Calculated properties

Compound & Symmetry & System & Method & Remark & Result \\
\hline
gaseous Se(iPr)2 & - & name: diisopropylselenium & binary-encounter-Bethe (BEB) theory on G0W0 levels//ωB97X-D3(BJ) & not checked against measurements & total electron ionization cross section at 10 eV 0.610 Å²; total electron ionization cross section at 12 eV 1.58 Å²; total electron ionization cross section at 15 eV 4.02 Å²; total electron ionization cross section at 20 eV 9.26 Å²; total electron ionization cross section at 30 eV 16.6 Å²; total electron ionization cross section at 50 eV 22.0 Å² \\
α-cristobalite SiO$_2$(101) with a single-silanol density of 4.9 nm⁻² & - & band of the antisymmetric C-H stretch of CH3 bonded to Al (6 modes per cell) at the reacting site after the step O-SiMe3* + [AlMe2(OiPr)]2 → O-Al2Me3(OiPr)2* + SiMe4 (earlier: SiMe3(NMe2) binds at O-H and loses NMe2 as HNMe2), 1.6 nm² cell & DFT (PBEsol) & such values missed their lab check in r2SCAN+rVV10; the product may have lower forms & ω$_{harm}$ (intensity-weighted mean) 3015 cm⁻¹ \\
F-terminated m-HfO$_2$($\bar{1}$11) (18.3 F nm⁻²) & - & ligand transfer F* + SiBr4 → Br* + SiFBr3, which hands Br to a top Hf atom (originally bonded to 5 F and 3 O), 1.31 nm² cell & rev-vdW-DF2//r²SCAN+rVV10 & not checked against measurements; the product has a lower form; the starting site has a lower form; the surface is metastable, as it has a lower form & ΔE$_r$ from isolated reactants to desorbed products 1.14 eV; desorption energy of the product molecule 0.71 eV \\
ZnSnO$_3$ glass & - & reaction Zn-O + H2O → Zn-OH + H-O of one molecule with one Zn-O bond, at one 2.06 Å bond picked as typical, with the attacked Zn bonded to 5 O, and the leaving O to 2 Sn and 2 Zn at angles of 104°, 109° and 110° to the bond & transition-state theory on r²SCAN+rVV10 & not checked against measurements; a learned potential made the glass; other bonds change too; the search is unsure in glasses with a metal; the highest of 2 saddles; the H passes by way of another atom; a higher saddle may lie on the way; no tunnelling or back reaction & log10 of the rate constant in s⁻¹ from the pre-reaction complex at 400 °C 10.7; log10 of the rate constant in s⁻¹ from the pre-reaction complex at 900 °C 11.9 \\
low-density amorphous InGaZnO$_4$ (4.75 g/cm³) & - & O atom (bonded to 2 In and 1 Ga; to 2 In and 1 Zn without the defect; 2.35 Å from the defect) at an O vacancy with one H 4.3 Å away (charge +1; as H on metal; the missing O was bonded to 2 In and 1 Ga; the metals nearest to the vacant site are Ga at 1.9 Å, In at 2.4 Å, In at 2.9 Å, Zn at 3.3 Å and Zn at 4.0 Å) & HSE06 on r²SCAN geometries & such values missed their lab check; a learned potential made the glass & ¹⁷O quadrupole coupling constant (C_Q) 5.99 MHz \\
monoclinic Hf$_{0.5}$Zr$_{0.5}$O$_2$, space group P21/c & - & clamped to the polar phase's (011) plane at -3% biaxial strain, in its own lowest orientation, one quasi-random Hf16Zr16O64 cell & DFT (LDA) & not checked against measurements & energy relative to the polar orthorhombic Pca2_1 film -84.6 meV per formula unit \\
Mg-W co-doped wurtzite AlN with 37.5% Mg and 12.5% W on the cation sites & - & stress-free, one quasi-random Al24Mg18W6N48 cell, uniform polarization reversal through the layered hexagonal structure & HSE06 on r²SCAN+rVV10 geometries & an electronic state is unsure; a structure wasn't relaxed in its final electronic state; a structure has almost no gap, so the k-mesh may be too coarse & calculated energy band gap (at the transition state) 0.31 eV \\
amorphous In-Ga-Zn oxide (In:Ga:Zn = 5:1:6) & - & O atom (bonded to 1 In and 3 Zn; to 1 In and 2 Zn without the defect; 2.89 Å from the defect) at an O vacancy (charge +2; the missing O was bonded to 2 In and 2 Zn; nearest metals Zn at 2.1 Å, In at 2.2 Å, In at 2.3 Å, Zn at 2.4 Å and Zn at 3.2 Å) & LAK on r²SCAN geometries & such values missed their lab check; a learned potential made the glass & ¹⁷O quadrupole coupling constant (C_Q) -2.75 MHz \\
Al$_3$Ru$_2$ & I4/mmm & dissolved Co, rich limits set by the pure elements or spontaneous vacancies, ignoring other compounds & optB86b-vdW on r²SCAN geometries & the same calculation in r2SCAN missed its lab check; this route is in doubt & Ru-rich equilibrium activation enthalpy of diffusion via V_Ru, with its most stable site as the zero of energy 5.35 eV; Ru-rich equilibrium activation enthalpy of diffusion via V_Al, with its most stable site as the zero of energy 2.92 eV; Al-rich equilibrium activation enthalpy of diffusion via V_Ru, with its most stable site as the zero of energy 3.68 eV; Al-rich equilibrium activation enthalpy of diffusion via V_Al, with its most stable site as the zero of energy 6.82 eV \\
reaction HfCp2(NH)Cl* + H* → HfCp2(NH)* + HCl* on Hf/N-terminated HfN(100) & - & - & RPBE//rev-vdW-DF2 & the barrier may be far too high, as the path may not begin at the reactant's lowest pose; the path's real top is probably higher; probably too high; only an estimate, as no saddle converged; a reactant or product has no intact minimum & E$_a$ relative to separately adsorbed reactants 2.47 eV \\
the reaction Al(dmap)I2* → Al(dmap)I* + I* on Al-terminated NiAl(100) & - & dmap: 1-dimethylamino-2-propoxide & RPBE//rev-vdW-DF2 & no saddle, as the path falls straight to the products & energy of the highest point on the proposed path relative to the adsorbed reactant 0.04 eV; maximum energy along the proposed reaction path, relative to the gas-phase reactant -1.15 eV \\
clean Mo(110) surface after addition of 7.2 S/nm² & - & recoil ejection of S from the surface, kick along the outward normal to the S atom, which has 4 S-Mo bonds to the surface and lies 0.01 Å below the highest atom, 0.84 nm² cell at 0 K & PBEsol on r²SCAN geometries & the same calculation in r2SCAN missed its lab check on differences between elements' cohesive energies & E$_{removal}$ (neutral S to infinite separation, unrelaxed) 6.44 eV \\
reaction Rh(EtCp)(cod)* → Rh(cyclo[CH2CH2CHCHCH2CHCHCH])(EtCp)* + H* on Rh(211) precovered with 7.3 CO per nm² & - & 1.78 nm² cell, cod: 1,5-cyclooctadiene & harmonic transition-state theory on RPBE//rev-vdW-DF2 & the saddle has no imaginary mode on a rigid slab; may be too fast, as any rise to the separated fragments isn't counted & log₁₀ of the reaction probability per gas-surface collision at 300 °C, without blocking by the layer -39.5 \\
3C-SiC & F-43m & B on C's site next to N on C's site, 3C polytype, charge +1, spin 1/2, about Cs symmetry, nucleus: Si with 3 C at 1.89 Å and 1 B at 1.94 Å, 1.94 Å from the atom with the most spin & r²SCAN on HSE06 geometries & - & net spin within the atom's Voronoi cell -0.001 electrons \\
interstitial O$_2$ molecule in a-GaZnO with Ga:Zn = 5:1 & - & Fermi level at the conduction band minimum, against O2 gas & hybrid DFT (HSE06) & a learned potential made the glass; not checked against measurements, and a related check on crystals missed; without dispersion & σ(E$_f$) across void-adjacent sites for q = 0 0.25 eV; σ(E$_f$) across void-adjacent sites for q = -1 0.38 eV; σ(E$_f$) across void-adjacent sites for q = -2 0.32 eV \\
silyl-transfer reaction Ga(CH$_3$)$_3$ + Si$_2$Cl$_6$ → Ga(SiCl$_3$)(CH$_3$)$_2$ + SiCl$_3$CH$_3$ in the gas phase & - & - & ωB97X-D3(BJ) & - & distance between the newly bonded Ga and Si atoms in the first product 2.40 Å; Mayer bond order (MBO) of the newly formed Ga–Si bond in the first product 0.82; Ga Hirshfeld charge (first product) 0.44 e; Si-C bond length in the second product (bond formed by the reaction) 1.84 Å; BO_Mayer(Si–C) of the new bond in product 2 1.18; net charge on Si in the second product from Hirshfeld population analysis 0.36 e \\